DFT results

| Crystal | Symmetry | Theory | Result |
|---|---|---|---|
| orthorhombic SnMnSr2Se5 | Cmc2_1 | r2SCAN+rVV10 | electrons per atom (filled shells, Mn 3d) 5.3; band centre from the valence band top (filled shells, Mn 3d) -2.41 eV; electrons per atom (filled shells, Sn 5s) 1.3; band centre from the valence band top (filled shells, Sn 5s) -7.59 eV; electrons per atom (filled shells, Sn 5p) 2.0; electrons per atom (filled shells, Se 4p) 5.0 |
| triclinic CrTiP3O12 | P1 | r2SCAN+U | electrons per atom (filled shells, O 2p) 4.9; band centre from the valence band top (filled shells, O 2p) -3.08 eV |
| monoclinic Mo2MnBa3O9 | C2 | r2SCAN+U | electrons per atom (filled shells, O 2p) 5.0; band centre from the valence band top (filled shells, O 2p) -3.82 eV |
| orthorhombic Nb4CsBr11 | Pmma | r2SCAN+rVV10 | electrons per atom (filled shells, Cs 5p) 6.0; band centre from the valence band top (filled shells, Cs 5p) -8.88 eV; electrons per atom (filled shells, Nb 4d) 4.0; band centre from the valence band top (filled shells, Nb 4d) -2.81 eV; electrons per atom (filled shells, Br 4p) 5.3; band centre from the valence band top (filled shells, Br 4p) -4.21 eV |
| tetragonal In3Te | P4/mmm | r2SCAN+rVV10 | electrons per atom (filled shells, In 5s) 1.5; band centre from the Fermi level (filled shells, In 5s) -4.33 eV; electrons per atom (filled shells, In 5p) 1.5; electrons per atom (filled shells, Te 5s) 1.8; band centre from the Fermi level (filled shells, Te 5s) -11.19 eV; electrons per atom (filled shells, Te 5p) 4.2 |
| tetragonal SnAu2Lu2 | P4_2/mnm | r2SCAN meta-GGA | electrons per atom (filled shells, Lu 5d) 2.2; band centre from the Fermi level (filled shells, Lu 5d) -3.14 eV; electrons per atom (filled shells, Lu 4f) 14; band centre from the Fermi level (filled shells, Lu 4f) -5.44 eV; electrons per atom (filled shells, Au 5d) 9.5; band centre from the Fermi level (filled shells, Au 5d) -5.49 eV |
| tetragonal Al2AgCu | P4/mmm | r2SCAN meta-GGA | electrons per atom (filled shells, Cu 3d) 9.7; band centre from the Fermi level (filled shells, Cu 3d) -4.26 eV; electrons per atom (filled shells, Ag 4d) 9.8; band centre from the Fermi level (filled shells, Ag 4d) -5.96 eV; electrons per atom (filled shells, Al 3p) 2.5; band centre from the Fermi level (filled shells, Al 3p) -4.40 eV |
| Cu5SeS2 | I4/mmm | r2SCAN+rVV10 | electrons per atom (filled shells, Cu 3d) 9.7; band centre from the Fermi level (filled shells, Cu 3d) -2.68 eV; electrons per atom (filled shells, Se 4p) 4.8; band centre from the Fermi level (filled shells, Se 4p) -4.80 eV; electrons per atom (filled shells, S 3p) 4.7; band centre from the Fermi level (filled shells, S 3p) -3.58 eV |